DFT results

Q: What does PBE give for ordered Mg<sub>0.5</sub>Zn<sub>0.5</sub>Se (R3m, rhombohedral)?
A: The average electron effective mass is 0.13 m0.

Q: What does MS2 give for Y<sub>2</sub>Sc<sub>2</sub>GaN<sub>5</sub> (R3m, rhombohedral) (-1% (0001) biaxial strain)?
A: The average electron effective mass is 0.29 m0.

Q: What does PBEsol give for Ga<sub>2</sub>InN<sub>3</sub> (R3, rhombohedral) ([0001] axis strained by +1.6%, remaining dimensions unchanged)?
A: The average electron effective mass is 0.09 m0.

Task: estimate the PBEsol result for a freestanding sheet of Hf<sub>2</sub>SnS<sub>3</sub>Se<sub>3</sub> (biaxially strained in plane by +1.5%).
Answer: average electron effective mass 0.39 m0

Task: estimate the LDA result for MgCdAlGa3Se8 (R3m).
Answer: average electron effective mass 0.07 m0

Task: estimate the mBJ result for 15R-silicon carbide (+1% (0001) biaxial strain).
Answer: average electron effective mass 0.38 m0
Measurements on unstrained SiC (15R, R3m) find an electron mass of 1 m_e.

Task: estimate the LDA result for TiSi<sub>5</sub>N<sub>8</sub> (I-4, tetragonal) (external pressure of 6 GPa) (remark: doubtful).
Answer: average electron effective mass 2.73 m0

Q: What does PBEsol give for magnesium metasilicate (C2/m, monoclinic) (+1% (001) biaxial strain)?
A: The average electron effective mass is 0.38 m0.

Q: What does revPBE+D3(BJ) give for SrCd2F6 (P-3m1)?
A: The average electron effective mass is 0.53 m0.

Q: What does WC give for ordered Cd<sub>0.2</sub>Zn<sub>0.8</sub>Se (R3m, rhombohedral) (-0.5% (0001) biaxial strain)?
A: The average electron effective mass is 0.09 m0.

Task: estimate the PBE+D3(BJ) result for AuInBr4 (C2/m).
Answer: average electron effective mass 0.33 m0

Task: estimate the rev-vdW-DF2 result for ordered LiTa<sub>0.5</sub>Nb<sub>0.5</sub>O<sub>3</sub> (R3, rhombohedral) (external pressure of 2.5 GPa) (remark: doubtful).
Answer: average electron effective mass 2.89 m0

Q: What does rev-vdW-DF2 give for ordered Sn<sub>0.5</sub>Ge<sub>0.5</sub>S<sub>0.5</sub>Se<sub>0.5</sub> (Pm, monoclinic) (+1% (001) biaxial strain)?
A: The average electron effective mass is 0.36 m0.

Task: estimate the PBE result for Ba<sub>2</sub>ScTaS<sub>6</sub> (R-3, rhombohedral) (remark: doubtful).
Answer: average electron effective mass 0.32 m0

Q: What does r²SCAN give for alpha-silver antimony sulfide (C2/c, monoclinic) (ε_[001] = -0.75%, uniaxial)?
A: The average electron effective mass is 0.59 m0.

Q: What does PBE give for antifluorite rubidium oxide?
A: The average electron effective mass is 0.34 m0.